First-principles data

We ran HSE06 hybrid DFT on N$_{\mathrm{O}}$ in baddeleyite-type hafnium oxide (O sublattice position coordinated by 3 Hf atoms, mean separation 2.08 Å, total spin magnetization 1 μB (charge state +4), 0 μB (charge state +3), metastable state of the +4 defect) (remark: it has rearranged away from the named sites; one charge is never the lowest (negative U); such energies were too low in their lab check) and found that its vertical photoluminescence energy for electron capture at charge +4 is 3.16 eV. We ran HSE06 hybrid DFT on interstitial As in diamond cubic Si in Fd-3m (net spin 0 μB at charge +1 and 1 μB at charge 0) (remark: such energies were too low in their lab check) and found that its vertical photoluminescence energy for electron capture at charge +1 is 0.44 eV, its vertical absorption energy for exciting an electron from the defect at charge 0 to the conduction band is 1.05 eV, its vertical emission energy for radiative hole capture at charge state 0 is 0.09 eV and its vertical valence-band-to-defect transition energy, initial charge +1 is 0.70 eV. When interstitial Ag in beta-Si3N4 in P63/m (net spin 1 μB at charge 0 and 0 μB at charge -1) is calculated with DD-r2SCAN (remark: such values missed their lab check), the vertical photoluminescence energy for electron capture at charge 0 is 0.69 eV, the vertical absorption energy for exciting an electron from the defect at charge -1 to the conduction band is 2.66 eV, the vertical emission energy for radiative hole capture at charge state -1 is 4.29 eV and the vertical valence-band-to-defect transition energy, initial charge 0 is 6.26 eV. We ran HSE06 hybrid DFT on Rh$_{\mathrm{Si}}$ in 4H-silicon carbide (at the h site of Si, total magnetic moment 2 μ_B for q = -1 and 3 μ_B for q = -2) (remark: such energies were too low in their lab check) and found that its vertical photoluminescence energy for electron capture at charge -1 is 0.18 eV, its vertical absorption energy for exciting an electron from the defect at charge -2 to the conduction band is 0.79 eV, its vertical emission energy for radiative hole capture at charge state -2 is 2.35 eV and its vertical valence-band-to-defect transition energy, initial charge -1 is 2.96 eV. We ran DD-r2SCAN on Li$_{\mathrm{Ga}}$ in wurtzite gallium nitride in P6$_{3}$mc (total magnetization (μB): 1 for q = -1, 0 for q = -2) (remark: such values missed their lab check) and found that its vertical photoluminescence energy for electron capture at charge -1 is 1.40 eV, its vertical absorption energy for exciting an electron from the defect at charge -2 to the conduction band is 2.90 eV, its vertical emission energy for radiative hole capture at charge state -2 is 0.79 eV and its vertical valence-band-to-defect transition energy, initial charge -1 is 2.29 eV. We ran HSE06 hybrid DFT on Te$_{\mathrm{O}}$ in α-quartz silica in P3$_{2}$21 (total magnetization (μB): 1 for q = +1, 0 for q = 0) (remark: such energies were too low in their lab check) and found that its vertical photoluminescence energy for electron capture at charge +1 is 4.01 eV, its vertical absorption energy for exciting an electron from the defect at charge 0 to the conduction band is 5.88 eV, its vertical emission energy for radiative hole capture at charge state 0 is 1.94 eV and its vertical valence-band-to-defect transition energy, initial charge +1 is 3.81 eV.